Computed values

DD-r2SCAN gives Os on Hf's site in monoclinic HfO2 (space group P21/c) (net spin 2 μB at charge +2 and 3 μB at charge +1) a (+/2+) level relative to the valence band maximum of 1.59 eV and a (+/2+) level's depth below the conduction band minimum of 4.99 eV.